DFT results

(0001)-oriented wurtzite Al0.67Sc0.33N between shorted (111)-oriented platinum electrodes, 8 cation planes thick, ordered alloy with zigzag chains of the rarer cation, at +2% biaxial strain, fcc Pt strained to fit the film, abrupt single-domain model
functional: LDA on r2SCAN+rVV10 geometries
remark: not checked against measurements
out-of-plane electric field in the film (negative if it opposes the polarization): 0.5 MV/cm